DFT results

- PdCuIn2 [No. 187]: DFT (PBEsol) (remark: without LO-TO splitting) highest phonon wavenumber at q = 0 (without LO–TO splitting) 193 cm^-1
- Ru3Ir2NiAl2 [No. 123]: PET-OMat-S (machine-learned potential) (remark: without LO-TO splitting) highest phonon wavenumber at q = 0 (without LO–TO splitting) 318 cm^-1
- SrPdS [I41md]: PET-OMat-S (machine-learned potential) (remark: without LO-TO splitting) highest phonon wavenumber at q = 0 (without LO–TO splitting) 267 cm^-1
- CuZn5 [Cmmm]: MACE-MPA-0 (machine-learned potential) (remark: without LO-TO splitting) highest phonon wavenumber at q = 0 (without LO–TO splitting) 156 cm^-1